Task: estimate the mBEEF result for Sn substituting for In (next to 1 N) in In3AlN2As2 (Cm) (1 in 12).
Answer: electronic DOS in a window of about ±0.4 eV centered on the Fermi energy 0.101 states/eV per atom

Task: estimate the PBEsol result for neutral antisite As on the Ir sublattice (site 1 of 3) in La₂Ir₄CoAs₃ (P4̄m2) (supercell size: 30 atoms).
Answer: electronic DOS in a window of about ±0.4 eV centered on the Fermi energy 0.565 states/eV per atom, DOS spin polarization near EF -23.25 %, total spin magnetic moment of the cell 5.726 μB and maximum spin magnetic moment on a single atom 1.613 μB

Q: What does r2SCAN give for Al at the Cu position in L11 PtCu (R3̄m) (sublattice concentration 1/16)?
A: The lattice parameter a is 2.732 Å, the c is 12.68 Å, the ⟨d⟩ from the doped site to its 12 NNs is 2.698 Å and the volume change per atom is 0.372 %.

Task: estimate the PBEsol result for the (001) surface of Fe6CoPd5 (Immm) (11.2 Å film).
Answer: net spin moment 1.75 μB per atom